clean Rh(111), band of the symmetric Rh-O stretch of O bonded to three Rh (one mode per cell) at the reacting site after the step OMe* → O* + CH3* (earlier: OMe is adsorbed alone), in-plane cell area of 1.0 nm²
functional: r²SCAN+rVV10
remark: the product may have lower forms
mean length of the stretching bonds: 1.985 Å
Cartesian force constant between the bond's two atoms (along the bond): 8.6 eV/Å²

MgZnSe2 (P-4m2), La atom occupying a Mg lattice site, alloy with an ordered atomic arrangement
functional: DD-RSH-CAM
remark: this method missed its lab check
highest stable charge: 1 e
lowest stable charge: 0.00 e

theta-alumina (C2/m), F atom occupying an O lattice site, oxygen site having 3 aluminum neighbours, mean distance 1.79 Å, excess of spin-up over spin-down worth 1 μB at charge 0 and 0 μB at charge -1, charge -1 relaxed to a metastable form
functional: HSE06
remark: one charge is never the lowest (negative U)
transition level above valence band (0/-1): 5.85 eV
transition level below conduction band (0/-1): 0.73 eV

4H-silicon carbide, Re atom occupying a Si lattice site, 4H polytype, charge +2, spin 1/2, on the quasi-cubic site of Si, about C1 symmetry, nucleus: Si with 4 C at 1.87 to 1.92 Å, 3.17 Å from the atom with the most spin
functional: PBEsol on HSE06 geometries
net spin on the atom (in its Voronoi cell): 0.027 electrons

interstitial O in a stack of amorphous Al2O3 between TiN(001) electrodes, 2.1 Å inside the electrode from interface 1, 8.6×10¹³ per cm²
functional: HSE06
remark: one site in one model; the defect moves or rebonds away from this site
Bader charge of the O atom: -1.48 e

amorphous In-Ga oxide (In:Ga = 2:1), In atom (bonded to 5 O at 2.06 to 2.18 Å), defect-free, quenched sample 6
functional: r²SCAN with semicore states
remark: such values missed their lab check, which had only other elements; a learned potential made the glass
quadrupole coupling C_Q of ¹¹⁵In: -190 MHz

NiCl on nickel-terminated δ-Ni2Si(100) (axes b < a < c) with a pre-existing silicon coverage of 13.4 atoms per nm², in-plane cell area 1.05 nm²
functional: rev-vdW-DF2
net Bader charge on the adsorbate: -0.81 e
work function change on adsorption: 0.66 eV
highest harmonic wavenumber of the adsorbate: 398 cm-1

vitreous Y2O3, reaction Y-O + HCl → Y-Cl + H-O of one molecule with one Y-O bond, for one 2.16 Å bond chosen as representative, with 5 O around the Y under attack and 4 Y around the leaving O, at 103°, 116° and 137° to the bond
functional: PBE0-D3(BJ) on r²SCAN+rVV10 geometries
remark: the same calculation in r2SCAN+rVV10 missed its lab check on reaction energies; a learned potential made the glass; other bonds change too; the search is unsure in glasses with a metal; the molecule falls apart with no barrier; the attacked bond doesn't fully break; includes a lasting rearrangement of the glass
reaction energy (from the free gas and the empty glass, negative if favourable): -0.54 eV

monoclinic zirconia (P2_1/c), Sc atom occupying a Zr lattice site adjacent to an Y atom occupying a Zr lattice site, charge -1, spin 1/2, about C1 symmetry, nucleus: O with 1 Sc at 2.15 Å, 1 Zr at 2.18 Å and 1 Y at 2.36 Å, with the most spin
functional: r²SCAN on HSE06 geometries
remark: this charge is never the stable one; in a test radical the isotropic part was over 25% off the all-electron value
isotropic ¹⁷O hyperfine coupling a: -84.9 MHz
axial ¹⁷O hyperfine coupling b (A∥ = a + 2b): -111 MHz

(111) surface of CaF2, reaction Ca* + F* + SiH4(g) → CaH* + SiH3F(g) at a top Ca atom (originally bonded to 7 F), surface area of 1.52 nm² per cell
functional: rev-vdW-DF2//r²SCAN+rVV10
remark: not checked against measurements
reaction energy of the ligand's uptake: 1.36 eV

interstitial O in amorphous In-Ga-Zn oxide (In:Ga:Zn = 3:2:1), at a site where it rests at charge 0 as a peroxide ion, with O bonded to In at 2.28 Å, In at 2.43 Å, In at 2.49 Å, and O bonded to In at 2.14 Å, In at 2.20 Å, In at 2.43 Å
functional: HSE06 (relaxed in HSE06)
remark: a learned potential made the glass; not checked against measurements, and a related check on crystals missed; the RPA puts such levels lower in energy; one site in one model
transition level below conduction band (0/-2): 1.40 eV

clean GaAs(110), C atom (bonded to 3 F and C; C-F 1.34 to 1.35 Å, C-C 1.53 Å) of intact adsorbed hexafluoroacetylacetone (enol), adsorbed at an areal density of 0.74/nm²
functional: r²SCAN ΔSCF on r²SCAN+rVV10 geometries
remark: its lab check passed, but had no case like this
core-level C 1s binding energy (from the vacuum level of the adsorbate-free surface, calibrated to one measured line): 296.57 eV

Br-terminated Si(100)-(2×1) (one Br per dimer atom), one impact of a neutral 5 eV Cl atom, impinging along the normal, aimed 0.1 Å from the highest Si, with the line 0.77 Å from an Br atom 2.1 Å over the top and 0.10 Å from an Si atom in the top level, surface at 0 K, depths below the host's highest atom (above it negative)
functional: r²SCAN molecular dynamics
remark: one trajectory, not a mean
gain in potential energy (at 245.8 fs): 2.68 eV
gain in potential energy (at 455.8 fs): 1.91 eV

clean (110)-oriented InP surface, neutral Se atom on P's site, A = 1.47 nm² per surface cell
functional: RPBE//r²SCAN+rVV10
remark: r2SCAN+rVV10 missed its lab check
segregation energy from the sixth atomic layer to the top atomic layer (negative if favourable): -0.87 eV
segregation energy from the sixth atomic layer to the second atomic layer (negative if favourable): -0.39 eV
segregation energy from the sixth atomic layer to the third atomic layer (negative if favourable): -0.25 eV
segregation energy from the sixth atomic layer to the fourth atomic layer (negative if favourable): -0.13 eV

an O vacancy near the interface of monoclinic HfO2(001) on amorphous SiO2, 5.9 Å into the monoclinic HfO2 from interface 2, total charge +1, reaction: H in the O vacancy → the vacancy + H on a nearby anion
functional: HSE06
remark: one path at one site in one model; the end is hardly a minimum; the products have a lower arrangement; not checked against measurements
reverse barrier: 0.01 eV
reaction energy (final less initial state): 3.21 eV

Al substituting for Ni at the coincidence interface of Si-terminated NiSi2(111) with Ti-terminated TiN(111), one solute atom per 0.88 nm², matched at 7:12 surface cells, rotated by 10.9°, TiN strained by -2.8% and -2.8%
functional: PBEsol
remark: the same calculation in r2SCAN missed its lab check; an idealized interface, with no sites tried inside the TiN; the conductor would break within itself first
Rice-Wang change in the work of separation per solute atom (negative if embrittling) (solute on the TiN fracture surface): 0.65 eV